Calculated properties

According to r2SCAN, Si(001)/CoSi2(001) heterointerface of the sevenfold type with Bi atoms occupying Si sites (1.69×10¹⁴ per cm²) (remark: an idealized interface; this method failed its lab check) has a ΔSBH for electrons (doped − undoped) of -0.43 eV. According to r2SCAN, La dopant on the interfacial Ni site of the NiSi(001)/Si(001) contact (0.56×10¹⁴ per cm²) (remark: another sort of site lies lower; an idealized interface; this method failed its lab check) has a ΔSBH for electrons (doped − undoped) of -0.10 eV. At the r2SCAN level, F as an interstitial at the interface of PtSi(110) on Si0.5Ge0.5(111) (1.25×10¹⁴ per cm²) (remark: another sort of site lies lower; the Fermi level reaches a band edge; a lone dopant may differ; an idealized interface; this method failed its lab check) shows a ΔSBH for electrons (doped − undoped) of -0.02 eV. At the r2SCAN level, Al in place of Si at the interface of C49-TiSi2(021) on Si(110) (1.19×10¹⁴ per cm²) (remark: an idealized interface; this method failed its lab check) shows a ΔSBH for electrons (doped − undoped) of 0.11 eV. At the r2SCAN level, Be in place of Ga at the interface of Pd(001) on GaAs(001) (0.78×10¹⁴ per cm²) (remark: a nearly equal site gives another shift; an idealized interface; this method failed its lab check on Si and Ge) shows a ΔSBH for electrons (doped − undoped) of -0.03 eV. According to r2SCAN, NiGe(101)/Ge(111) interface with N substituted for Ge (0.9×10¹⁴ per cm²) (remark: another sort of site lies lower; the Fermi level reaches a band edge; an idealized interface; this method failed its lab check) has a ΔSBH for electrons (doped − undoped) of 0.05 eV. According to HSE06, WSi2(110)/Si(001) interface with As substituted for Si (1.12×10¹⁴ per cm²) (remark: a nearly equal site gives another shift; an idealized interface; the same calculation in r2SCAN failed its lab check) has a ΔSBH for electrons (doped − undoped) of -0.29 eV. According to r2SCAN, ScSi(010)/Si(001), Cl interstitial at the interface (1.69×10¹⁴ per cm²) (remark: another sort of site lies lower; the Fermi level reaches a band edge; a lone dopant may differ; an idealized interface; this method failed its lab check) has a ΔSBH for electrons (doped − undoped) of 0.02 eV. At the HSE06 level, MoSi2(110)/Si(111) interface with Te substituted for Si (1.95×10¹⁴ per cm²) (remark: a lone dopant may differ; an idealized interface; the same calculation in r2SCAN failed its lab check) shows a ΔSBH for electrons (doped − undoped) of -0.12 eV. At the HSE06 level, B in place of Si at the interface of Pt2Si(001) on Si(001) (1.69×10¹⁴ per cm²) (remark: an idealized interface; the same calculation in r2SCAN failed its lab check) shows a ΔSBH for electrons (doped − undoped) of 0.71 eV. At the r2SCAN level, MoSi2(001)/Si(110) interface with Al substituted for Si (0.8×10¹⁴ per cm²) (remark: an idealized interface; this method failed its lab check) shows a ΔSBH for electrons (doped − undoped) of -0.05 eV. At the r2SCAN level, IrSi(001)/Si(111) interface with Sb substituted for Si (1.3×10¹⁴ per cm²) (remark: an idealized interface; this method failed its lab check) shows a ΔSBH for electrons (doped − undoped) of -0.47 eV. At the r2SCAN level, H interstitial at the B-type CoSi2(111)/Si(111) interface (0.65×10¹⁴ per cm²) (remark: an idealized interface; this method failed its lab check) shows a ΔSBH for electrons (doped − undoped) of 0.06 eV. At the HSE06 level, C in place of Si at the interface of Pt2Si(001) on Si(001) (1.69×10¹⁴ per cm²) (remark: another sort of site lies lower; a lone dopant may differ; an idealized interface; the same calculation in r2SCAN failed its lab check) shows a ΔSBH for electrons (doped − undoped) of 0.09 eV. According to HSE06, NiGe(212)/Ge(001), Cl interstitial at the interface (1.55×10¹⁴ per cm²) (remark: another sort of site lies lower; a coarse k-mesh; an idealized interface; the same calculation in r2SCAN failed its lab check) has a ΔSBH for electrons (doped − undoped) of -0.15 eV. According to r2SCAN, B_Si substitutional impurity at the NiSi2(001)∥Si(001) interface (0.84×10¹⁴ per cm²) (remark: a nearly equal site gives another shift; an idealized interface; this method failed its lab check) has a ΔSBH for electrons (doped − undoped) of 0.16 eV. According to HSE06, Te occupying the Si site at the junction of C49 TiSi2(131) with Si(111) (1.3×10¹⁴ per cm²) (remark: an idealized interface; the same calculation in r2SCAN failed its lab check) has a ΔSBH for electrons (doped − undoped) of -0.47 eV. According to r2SCAN, TiSi(001)/Si(111), H interstitial at the interface (1.95×10¹⁴ per cm²) (remark: an idealized interface; this method failed its lab check) has a ΔSBH for electrons (doped − undoped) of -0.03 eV. At the HSE06 level, ScSi(010)/Si(001), O interstitial at the interface (1.69×10¹⁴ per cm²) (remark: the Fermi level reaches a band edge; an idealized interface; the same calculation in r2SCAN failed its lab check) shows a ΔSBH for electrons (doped − undoped) of 0.05 eV. According to r2SCAN, S substituting for As at the Pt(001)/GaAs(001) interface (1.56×10¹⁴ per cm²) (remark: an idealized interface; this method failed its lab check on Si and Ge) has a ΔSBH for electrons (doped − undoped) of -0.20 eV. According to r2SCAN, NiGe(101)/Ge(111) interface with Te substituted for Ge (1.79×10¹⁴ per cm²) (remark: an idealized interface; this method failed its lab check) has a ΔSBH for electrons (doped − undoped) of -0.07 eV. At the r2SCAN level, Ti-site W at the interface of TiSi2(311) (C54 structure) with silicon (111) (0.43×10¹⁴ per cm²) (remark: a nearly equal site gives another shift; an idealized interface; this method failed its lab check) shows a ΔSBH for electrons (doped − undoped) of -0.01 eV. At the HSE06 level, O in place of As at the interface of TiN(001) on In0.5Ga0.5As(001) (1.44×10¹⁴ per cm²) (remark: the Fermi level reaches a band edge; a coarse k-mesh; an idealized interface; the same calculation in r2SCAN failed its lab check on Si and Ge) shows a ΔSBH for electrons (doped − undoped) of -0.23 eV. At the r2SCAN level, H interstitial at the interface between TiC(111) and 4H-SiC(0001) (0.76×10¹⁴ per cm²) (remark: a nearly equal site gives another shift; an idealized interface; this method failed its lab check on Si and Ge) shows a ΔSBH for electrons (doped − undoped) of -0.02 eV. According to HSE06, TiN(001)/Si(001) interface with interstitial Cl (1.35×10¹⁴ per cm²) (remark: a coarse k-mesh; a lone dopant may differ; an idealized interface; the same calculation in r2SCAN failed its lab check) has a ΔSBH for electrons (doped − undoped) of 0.32 eV. According to r2SCAN, Ti5Si3(0001)/Si0.5Ge0.5(111) interface with P substituted for Ge or Si (0.63×10¹⁴ per cm²) (remark: another sort of site lies lower; an idealized interface; this method failed its lab check) has a ΔSBH for electrons (doped − undoped) of -0.01 eV. At the r2SCAN level, In in place of Si at the interface of C54-TiSi2(010) on Si(001) (1.35×10¹⁴ per cm²) (remark: an idealized interface; this method failed its lab check) shows a ΔSBH for electrons (doped − undoped) of 0.02 eV. According to r2SCAN, Si→Ga substitution at the CoSi2/Si(111) interface (type A) (0.65×10¹⁴ per cm²) (remark: an idealized interface; this method failed its lab check) has a ΔSBH for electrons (doped − undoped) of 0.04 eV. At the HSE06 level, S in place of P at the interface of TiN(001) on InP(001) (1.43×10¹⁴ per cm²) (remark: the Fermi level reaches a band edge; a coarse k-mesh; an idealized interface; the same calculation in r2SCAN failed its lab check on Si and Ge) shows a ΔSBH for electrons (doped − undoped) of 0.22 eV. According to r2SCAN, O substituting for P at the TiN(001)/InP(001) interface (0.72×10¹⁴ per cm²) (remark: a nearly equal site gives another shift; the Fermi level reaches a band edge; an idealized interface; this method failed its lab check on Si and Ge) has a ΔSBH for electrons (doped − undoped) of -0.07 eV. According to r2SCAN, Pt substituting for Mo at the MoSi2(001)/Si(110) interface (0.8×10¹⁴ per cm²) (remark: an idealized interface; this method failed its lab check) has a ΔSBH for electrons (doped − undoped) of 0.00 eV. At the r2SCAN level, Pt/GaN junction, Pt(311) on GaN(10-10), with Sn_Ga at the interface (0.67×10¹⁴ per cm²) (remark: an idealized interface; this method failed its lab check on Si and Ge) shows a ΔSBH for electrons (doped − undoped) of -0.08 eV.